## clean Ge(100)-p(2×2) buckled-dimer surface after addition of 6.3 Br atoms per nm², recoil ejection of GeBr from the surface, entire GeBr fragment knocked perpendicularly away from the surface, initially held by 3 Ge–Ge bonds with its Ge atom 2.18 Å lower than the highest atom, lateral cell area 1.28 nm², 0 K
r2SCAN molecular dynamics results
remark: not checked against measurements
estimated residual outward kinetic energy of GeBr after escape, for a recoil energy of 7.012 eV: 0.21 eV